Calculations on a single Pt adatom at a close-packed step of Cu(100) with transition-state theory on RPBE with r²SCAN+rVV10's prefactor (remark: the same calculation in r2SCAN+rVV10 missed its lab check on barriers) yield an on-terrace surface-diffusion hopping rate per path at 25 °C of 0.00094 s⁻¹, an on-terrace surface-diffusion hopping rate per path at 100 °C of 1.2 s⁻¹, an on-terrace surface-diffusion hopping rate per path at 250 °C of 4100 s⁻¹ and an on-terrace surface-diffusion hopping rate per path at 400 °C of 370000 s⁻¹.

Calculations on a single Rh adatom at a B step (with a triangular microfacet), with W in every second site of its edge, of Rh(111) with transition-state theory on RPBE with PBEsol's prefactor (remark: the same calculation in r2SCAN+rVV10 missed its lab check on barriers; the added element's arrangement is assumed) yield an on-terrace surface-diffusion hopping rate per path at 25 °C of 4.4e+07 s⁻¹, an on-terrace surface-diffusion hopping rate per path at 100 °C of 4e+08 s⁻¹, an on-terrace surface-diffusion hopping rate per path at 250 °C of 4.9e+09 s⁻¹ and an on-terrace surface-diffusion hopping rate per path at 400 °C of 2e+10 s⁻¹.

Calculations on a single Cu adatom at a triangular-microfacet step edge (B step) on the (111) face of Ir with transition-state theory on RPBE with r²SCAN+rVV10's prefactor (remark: the same calculation in r2SCAN+rVV10 missed its lab check on barriers; only a scale, as the barrier is under 3 kT) yield an on-terrace surface-diffusion hopping rate per path at 400 °C of 2e+11 s⁻¹.

With transition-state theory on r²SCAN+rVV10, we obtain for a single Ag adatom at a close-packed step of Mo(110) (remark: this method missed its lab check on barriers; the slab's magnetism may be an artefact) an on-terrace surface-diffusion hopping rate per path at 25 °C of 7.1e+08 s⁻¹, an on-terrace surface-diffusion hopping rate per path at 100 °C of 2.8e+09 s⁻¹, an on-terrace surface-diffusion hopping rate per path at 250 °C of 1.3e+10 s⁻¹ and an on-terrace surface-diffusion hopping rate per path at 400 °C of 3.1e+10 s⁻¹.

Calculations on a single Ru adatom at a type-A step edge (square microfacet) of Ru(0001) with every third edge atom replaced by Sb with transition-state theory on RPBE with PBEsol's prefactor (remark: the same calculation in r2SCAN+rVV10 missed its lab check on barriers; the adatom is metastable, as it's lower once it enters or rearranges the surface; functionals disagree on its spin; the added element's arrangement is assumed) yield an on-terrace surface-diffusion hopping rate per path at 25 °C of 7.6 s⁻¹, an on-terrace surface-diffusion hopping rate per path at 100 °C of 1700 s⁻¹, an on-terrace surface-diffusion hopping rate per path at 250 °C of 760000 s⁻¹ and an on-terrace surface-diffusion hopping rate per path at 400 °C of 2.3e+07 s⁻¹.

Calculations on the Mo monomer at an A step (square microfacet) on Co(0001) with transition-state theory on r²SCAN+rVV10 with RPBE's prefactor (remark: this method missed its lab check on barriers; functionals disagree on its spin) yield an on-terrace surface-diffusion hopping rate per path at 25 °C of 1.8e+08 s⁻¹, an on-terrace surface-diffusion hopping rate per path at 100 °C of 1.3e+09 s⁻¹, an on-terrace surface-diffusion hopping rate per path at 250 °C of 1.2e+10 s⁻¹ and an on-terrace surface-diffusion hopping rate per path at 400 °C of 4.2e+10 s⁻¹.

Calculations on a single W adatom at a close-packed step of Ag(100) with transition-state theory on PBEsol with r²SCAN+rVV10's prefactor (remark: the same calculation in r2SCAN+rVV10 missed its lab check on barriers; the adatom is metastable, as it's lower once it enters or rearranges the surface; the prefactor is assumed, and may be tenfold off) yield an on-terrace surface-diffusion hopping rate per path at 25 °C of 350000 s⁻¹, an on-terrace surface-diffusion hopping rate per path at 100 °C of 8.2e+06 s⁻¹, an on-terrace surface-diffusion hopping rate per path at 250 °C of 2.9e+08 s⁻¹ and an on-terrace surface-diffusion hopping rate per path at 400 °C of 2.1e+09 s⁻¹.

With transition-state theory on r²SCAN+rVV10, we obtain for stepped Al(100) with a close-packed step and a single Al adatom (remark: this method missed its lab check on barriers) an on-terrace surface-diffusion hopping rate per path at 25 °C of 190 s⁻¹, an on-terrace surface-diffusion hopping rate per path at 100 °C of 26000 s⁻¹, an on-terrace surface-diffusion hopping rate per path at 250 °C of 7.1e+06 s⁻¹ and an on-terrace surface-diffusion hopping rate per path at 400 °C of 1.6e+08 s⁻¹.